Si(111) with coverages θ_H = 2/3 and θ_I = 1/3 at strain ε = −2.5% was studied in VASP (PBE), where its grafting energy E_graft equals -0.247 eV per site, its E_vac − E_VBM equals 4.72 eV and its surface electron affinity equals 4.44 eV.